DFT results

formula  symmetry  system  method  remark  result
amorphous ternary oxide containing gallium and zinc in a mole ratio of 1 to 5  -  Zn atom (bonded to 4 O; 3.77 Å from the defect) at interstitial H (charge -1; as a hydroxyl; nearest metals Zn at 2.5 Å, Zn at 2.5 Å, Zn at 2.6 Å, Zn at 2.6 Å and Zn at 3.1 Å)  r²SCAN  not checked against measurements; a learned potential made the glass; metals trap two of the electrons, and in HSE06 such forms are almost never as stable as charge +1; includes a lasting rearrangement of the glass; without the cell's charged background, about 0.2 eV higher per unit of positive charge; with the core hole its sign may differ  Zn 1s XPS binding energy shift (initial-state approximation) referenced to the mean of all Zn sites in the defect-free film -0.31 eV; defect-induced initial-state shift in the Zn 1s binding energy of the same atom 0.24 eV
clean Cu(111)  -  C atom (bonded to 3 H and Sb; one of 3 alike) of intact adsorbed SbMe3, coverage 1.14 per nm²  PBEsol ΔSCF on r2SCAN+rVV10 geometries  not checked against measurements  core-level C 1s binding-energy shift (relative to C bonded to 3 H and Sb in gaseous SbMe3, after adding the adsorbate-free surface's work function) -0.68 eV
(2×1)-reconstructed silicon (100) surface with one fluorine atom bonded to each dimer atom  -  one impact of a neutral 25 eV Ar atom, incident along the normal, on a line that passes 1.28 Å from F 1.5 Å above the top and 1.26 Å from Si at the top, slab at 0 K, depths below the host's highest atom, negative above it  r2SCAN molecular dynamics  one trajectory, not a mean  Ek(slab) after 1.2 fs 0.00 eV; Ek(slab) after 7.1 fs 0.00 eV; Ek(slab) after 13.1 fs 0.03 eV; Ek(slab) after 19.3 fs 0.96 eV; Ek(slab) after 20.6 fs 1.55 eV; Ek(slab) after 26.2 fs 5.03 eV
interstitial O atom at the 48.9° asymmetric Σ51 grain boundary (1 -4 0)/(-10 -2 7) of bcc Mo  -  site ranked 49 of 121 from the most stable by a learned potential, 0.81 solute atoms per nm²  r²SCAN  -  shortest O-Mo contact 2.04 Å; Bader charge qB of the O impurity -1.27 e; O solute Voronoi volume 10.3 Å3
β-Si3N4(0001) with 6.0 NH2 and 6.0 NH per nm²  -  Cl atom (bonded to B; accepting an H bond from N; one of 3 alike) of intact adsorbed BCl3, coverage 0.67 per nm²  r2SCAN on r2SCAN+rVV10 geometries  -  initial-state Bader charge of Cl (no core hole) -0.73 e; Bader charge on Cl in the core-hole state, including the charge of the hole 0.03 e; adsorbate's uptake of Bader electrons in response to core ionisation (overstates the charge transfer) 0.12; initial-state Cl 2p3/2 CLS range over like atoms (max − min) 0.22 eV
monoclinic (P21/c) HfO2 with Mg on 6.25% of the cation sites and compensating vacancies on 3.12% of the O sites  -  clamped to the polar phase's (001) plane at 0% biaxial strain, in its own lowest orientation, one quasi-random Hf30Mg2O62 cell  PBEsol  not checked against measurements  shortest pseudocubic lattice parameter 5.023 Å; pseudocubic lattice parameter bpc, with apc ≤ bpc ≤ cpc 5.203 Å; longest pseudocubic axis 5.266 Å
the gas-phase dissociative ionization e⁻ + BH2(OtBu) → BH(OtBu) + H⁺ + 2 e⁻  -  -  CCSD(T)//ωB97X-D3(BJ)  not checked against measurements  thermochemical onset at 0 K 17.99 eV
P-O bond-breaking step in PSG wet etching by water alone (cluster model PO(OH)2-OPO(OH)2)  -  3 further explicit waters, in pure water, direct path with no adduct  DLPNO-CCSD(T)/CBS//B3LYP-D4 plus ωB97M-V/SMD solvation  this method missed its lab check; the change with temperature is unreliable  decadic logarithm of the Eyring–Polanyi rate per bond in s⁻¹ at 80 °C in neat water -3.1; decadic logarithm of the Eyring–Polanyi rate per bond in s⁻¹ at 160 °C in neat water -0.2
polar orthorhombic (Pca21) ZrO2 with Ge on 6.25% of the cation sites  -  (001) film at +1% biaxial strain, one quasi-random Zr30Ge2O64 cell, uniform polarization reversal with the polar and spacer layers swapping roles  r2SCAN+rVV10  -  V‡ per cation site 34.39 Å3; computed E_gap (at the transition state) 4.58 eV
monoclinic ZrO2  P21/c  interstitial H next to interstitial H, charge +1, spin 1/2, about C1 symmetry, nucleus: Zr with 7 O at 2.07 to 2.27 Å, 3.25 Å from the atom with the most spin  DD-PBE0 on HSE06 geometries  hardly checked against measurements for such a metal; this charge is never the stable one; much of the isotropic part may be the PAW potential's error; the isotropic part is numerically unsure by about 3 MHz; the orbital term is left out, and may be large; the isotropic part lacks core polarization  isotropic ⁹¹Zr HFCC 28.6 MHz
loss of one H atom from adsorbed SiH3Br to the surface, forming SiH2Br* and H*, on Si-terminated Mo5Si3(110)  -  -  RPBE//rev-vdW-DF2  not checked against measurements  ΔE of reaction with adsorbates at infinite separation -0.74 eV
InGaZnO4 in the amorphous phase  -  O atom (bonded to 1 In, 1 Ga and 1 Zn; 2.96 Å from the defect) at an O vacancy holding one H (charge -1; as H on metal; the missing O was bonded to 1 In, 1 Ga and 1 Zn; nearest metals Zn at 2.0 Å, In at 2.1 Å, Ga at 2.2 Å, Ga at 2.6 Å and Ga at 2.9 Å)  LAK on r2SCAN geometries  such values missed their lab check; a learned potential made the glass; it may ionize in a larger cell; metals trap two of the electrons, and in HSE06 such forms are almost never as stable as charge +1  ¹⁷O quadrupole coupling constant (C_Q) 5.15 MHz
gas-phase reaction GeMe2(OMe)2 → GeMe2(OMe) + OMe  -  -  a collision-limit estimate on r2SCAN-D4//PBE0-D3(BJ)  not checked against measurements  log10 of the upper limit to the high-pressure-limit rate constant (s⁻¹) at 200 °C -20.8; log10 of the upper limit to the high-pressure-limit rate constant (s⁻¹) at 300 °C -13.8; log10 of the upper limit to the high-pressure-limit rate constant (s⁻¹) at 400 °C -8.8
the gas-phase reaction GeMe3(iBu) → GeMe3 + iBu  -  -  a collision-limit estimate on ωB97M(2)//PBE0-D3(BJ)  not checked against measurements  log10 of the upper limit to the high-pressure-limit rate constant (s⁻¹) at 200 °C -16.6; log10 of the upper limit to the high-pressure-limit rate constant (s⁻¹) at 300 °C -10.2; log10 of the upper limit to the high-pressure-limit rate constant (s⁻¹) at 400 °C -5.7
thermal ALD of RuAl on Al-terminated RuAl(100) using Ru(acac)3 followed by AlH(CH3)2  -  doses: 10 Pa for 2 s then 100 Pa for 10 s, with 5 s purges, acac: acetylacetonate  a mean-field microkinetic model on rev-vdW-DF2 (worse than guessing on published processes)  this model missed its lab check; the model has no sink for the precursor's carbon, so any that stays limits growth; saturation is unsure, as dense layers rebuild the surface; the cycles deposit an excess of the co-reactant's metal, off the film's composition, with solid C favoured; the amount may depend on the film's assumed reach; the co-reactant alone keeps depositing its own metal  net growth per cycle of aluminum at a deposition temperature of 400 °C 2000 atoms/nm²; net growth per cycle of ruthenium at a deposition temperature of 400 °C 4.2 atoms/nm²
gas-phase reaction InCl2(NMe2) → InCl2 + NMe2  -  -  ωB97M-V//PBE0-D3(BJ)  not checked against measurements  bond dissociation energy at 298 K (as an enthalpy) 231.7 kJ/mol; Gibbs free energy of reaction at 298 K and 1 bar 177 kJ/mol; Gibbs free energy of reaction at 500 K and 1 bar 138 kJ/mol; Gibbs free energy of reaction at 700 K and 1 bar 100 kJ/mol
Ruddlesden-Popper-type Ba2HfO4  -  (001) film at 0% biaxial strain, space group I4/mmm, the ideal Ruddlesden-Popper cell's axes a ≤ b  r2SCAN+rVV10  not checked against measurements  unit-cell dimension a 4.152 Å; unit cell parameter b 4.152 Å; unit-cell edge length c 13.436 Å; volume per formula unit 115.82 Å3; mean interoctahedral B–X–B bond angle 180.0 deg
F⁻ coordination to aqueous [VF3(H2O)3] forming [VF4(H2O)2]⁻ with loss of H2O  -  -  PBE0-D3(BJ)/SMD//B3LYP-D4 with no outer waters  the same calculation in ωB97M-V/SMD missed its lab check; the method's mean absolute error on like measurements is 8.8 log units  base-10 logarithm of the binding constant K at 25 °C 13.3
GaAs  -  Al interstitial defect (Al(i)), in the lowest form on its migration path  PBEsol  the same calculation in r2SCAN missed its lab check  principal value of the isotropic elastic dipole tensor, P, for q = +3 and EF = E_VBM (positive = expansive) 11.4 eV
gas-phase electron-impact dissociative ionization Mo(CO)3(NH3) + e⁻ → CO⁺ + Mo(CO)2(NH3) + 2e⁻  -  -  r2SCAN-D4//ωB97X-D3(BJ)  not checked against measurements; a ground state's spin is unsure  thermochemical onset at 0 K 16.71 eV
dissociative electron attachment to gas-phase RuHF2 yielding F⁻ and RuHF  -  -  B2GP-PLYP-D3(BJ)//ωB97X-D3(BJ)  not checked against measurements; a ground state's spin is unsure  thermochemical onset at 0 K 1.42 eV
gaseous SnCl3(OtBu)  -  name: (tert-butoxo)trichlorotin  ωB97M-V//ωB97X-D3(BJ)  -  contribution of chlorine 3p atomic orbitals to the molecular orbital holding the excess electron in the relaxed anion 42 %; contribution of tin 5s atomic orbitals to the molecular orbital holding the excess electron in the relaxed anion 34 %; contribution of tin 5p atomic orbitals to the molecular orbital holding the excess electron in the relaxed anion 14 %; contribution of oxygen 2p atomic orbitals to the molecular orbital holding the excess electron in the relaxed anion 4 %; rms radius of the added electron's orbital at the anion equilibrium geometry 2.3 Å
gaseous Ga(tBu)⁺  -  doublet, cation of: (tert-butyl)gallium  ωB97X-D3(BJ)  -  zero-point energy correction 3.244 eV
the gas-phase ion-pair formation e⁻ + P(OMe)2 → P(OMe)⁺ + OCH3⁻ + e⁻  -  -  PBE0-D3(BJ)//ωB97X-D3(BJ)  not checked against measurements  thermochemical onset at 0 K 10.08 eV